| compound | space group | theory | result |
|---|---|---|---|
| NaAlPoTe | No. 46 | GGA-PBEsol | highest zone-center phonon frequency of the computed cell 318.0 cm^-1; energy of mixing ΔE_mix (reference states: NaAlPo2 and NaAlTe2, both in space group I4/mcm) 3.247 meV atom⁻¹ |
| BaNbNO2 | No. 99 | HISS | highest zone-center phonon frequency of the computed cell 996.9 cm^-1 |
| Ba2SeSI2 | No. 5 | GGA-PBEsol | highest zone-center phonon frequency of the computed cell 384.0 cm^-1; energy of mixing ΔE_mix (reference states: BaSI and BaSeI, both in space group C2/m) 9.258 meV atom⁻¹ |
| MgZnSb2O7 | C2 | r2SCAN meta-GGA | highest zone-center phonon frequency of the computed cell 934.0 cm^-1; energy of mixing ΔE_mix (reference states: Mg2Sb2O7 and Zn2Sb2O7, both in space group C2/m) 2.456 meV atom⁻¹ |
| Ca3Ta2O8 | No. 166 | GGA-PBEsol | highest zone-center phonon frequency of the computed cell 910.0 cm^-1 |
| Si6C3SnGe2 | No. 42 | r2SCAN meta-GGA | highest zone-center phonon frequency of the computed cell 700.8 cm^-1; energy of mixing ΔE_mix (reference states: Si2CSn and Si2CGe, both in space group Fmm2) -0.422 meV atom⁻¹ |
| RbPbI3 | Pnma | GGA-PBEsol | highest zone-center phonon frequency of the computed cell 118.8 cm^-1 |
| Sn3PbSSe2Te | No. 25 | PET-OMat-S (machine-learned potential) | highest zone-center phonon frequency of the computed cell 181.3 cm^-1 |